r²SCAN predicts that Gd substituting for Ti in LN-type zinc metatitanate (1 in 8) has a net spin moment of the cell of 6 μB and a largest spin moment on one atom of 6.776 μB.
PBEsol+SOC predicts that In substituting for Co (site 1 of 2) in Co3Se4O10Cl2 (C2/m) (1 in 6) has a net spin moment of the cell of 13.99 μB, a largest spin moment on one atom of 2.487 μB and a largest orbital moment on one atom, in size of 0.257 μB.
AM05 gives Cd substituting for In (site 2 of 2) in In2ScKBr6 (No. 146) (1 in 6) (remark: doubtful: the moment doesn't fit the electron count, so bands are partly filled on this k-mesh) a net spin moment of the cell of 0.776 μB and a largest spin moment on one atom of 0.330 μB.
LDA gives Se substituting for N in ZnCN2 (C2) (1 in 16) a net spin moment of the cell of 1 μB and a largest spin moment on one atom of 0.234 μB.
r²SCAN predicts that Ba substituting for Ta in ferroelectric LiTaO3 (R3c) (1 in 8) has a net spin moment of the cell of 3 μB and a largest spin moment on one atom of 0.576 μB.
vdW-DF2 gives a neutral Os-on-Li antisite (6-fold site) in Li4OsH6 (R-3c) (44-atom cell) a net spin moment of the cell of 1 μB and a largest spin moment on one atom of 0.494 μB.
LAK gives a neutral Mg antisite on the In site (site 2 of 2) in SnIn2MgO6 (No. 146) (40-atom cell) a net spin moment of the cell of 0.992 μB and a largest spin moment on one atom of 0.082 μB.
r²SCAN gives Au substituting for Zn in MgHg2ZnS4 (R3m) (1 in 4) (remark: doubtful: the moment doesn't fit the electron count, so bands are partly filled on this k-mesh) a net spin moment of the cell of 0.557 μB and a largest spin moment on one atom of 0.149 μB.
EV93 predicts that Ti substituting for Sc in In2ScYN4 (No. 10) (1 in 4) (remark: doubtful: the moment doesn't fit the electron count, so bands are partly filled on this k-mesh) has a net spin moment of the cell of 0.891 μB and a largest spin moment on one atom of 0.576 μB.
r²SCAN+rVV10 predicts that Cu substituting for Ca in CaSnO3 (calcium stannate) (No. 148) (1 in 8) has a net spin moment of the cell of 1 μB and a largest spin moment on one atom of 0.662 μB.
AM05 predicts that I substituting for Se (next to 3 Cr and 1 Cu) in AlCr4CuSe8 (No. 216) (6.25% I) (remark: doubtful: the moment doesn't fit the electron count, so bands are partly filled on this k-mesh) has a net spin moment of the cell of 24.89 μB and a largest spin moment on one atom of 3.335 μB.
PBEsol predicts that Ga substituting for Mg in BaMg2FeH8 (P-3m1) (1 in 6) (remark: doubtful) has a net spin moment of the cell of 0.145 μB and a largest spin moment on one atom of 0.023 μB.
r²SCAN predicts that Cr substituting for Ga in hexagonal InGaO3 (P63/mmc) (1 in 6) has a net spin moment of the cell of 3 μB and a largest spin moment on one atom of 2.524 μB.
TASK predicts that Sn substituting for Bi in BiTaO4 (Pnc2) (1 in 4) has a net spin moment of the cell of 1.001 μB and a largest spin moment on one atom of 0.423 μB.
GAM gives Mn substituting for Fe in beta-FeB4O7 (1 in 4) a net spin moment of the cell of 17 μB and a largest spin moment on one atom of 4.574 μB.
HSEsol gives Fe substituting for Ag in wurtzite-stannite SnHgAg2Se4 (1 in 8) a net spin moment of the cell of 4.999 μB and a largest spin moment on one atom of 3.758 μB.
PBEsol gives Zr substituting for In in chalcopyrite silver indium sulfide (25% Zr) (remark: doubtful: the moment doesn't fit the electron count, so bands are partly filled on this k-mesh) a net spin moment of the cell of 0.624 μB and a largest spin moment on one atom of 0.229 μB.
r²SCAN+D3(BJ) predicts that a neutral vacancy on the Cl sublattice in tetragonal antiperovskite Li2HOCl (40-atom cell) has a net spin moment of the cell of 1 μB and a largest spin moment on one atom of 0.017 μB.
WC predicts that a neutral vacancy on the As sublattice (next to 4 Al) in Al3GaAs2P2 (No. 6) (32-atom cell) has a net spin moment of the cell of 0.926 μB and a largest spin moment on one atom of 0.051 μB.
WC predicts that La substituting for Sr in AlRuSr2O6 (No. 225) (1 in 8) (remark: not the ground state) has a net spin moment of the cell of 10.98 μB and a largest spin moment on one atom of 1.653 μB.
r²SCAN predicts that a neutral vacancy on the Fe sublattice (site 1 of 2) in FeZnPO5 (No. 2) (32-atom cell) has a net spin moment of the cell of 4 μB and a largest spin moment on one atom of 3.279 μB.
mBEEF predicts that W substituting for Sc in ScRhZn4 (F-43m) (1 in 4) has a net spin moment of the cell of 3 μB and a largest spin moment on one atom of 1.583 μB.
optB86b-vdW predicts that C substituting for O (site 1 of 2) in Mg2SiO4 (magnesium orthosilicate) (No. 164) (1 in 24) has a net spin moment of the cell of 2 μB and a largest spin moment on one atom of 0.783 μB.
r²SCAN+D3(BJ) predicts that Ti substituting for In in YInO3 (Pnma) (1 in 8) has a net spin moment of the cell of 1 μB and a largest spin moment on one atom of 0.712 μB.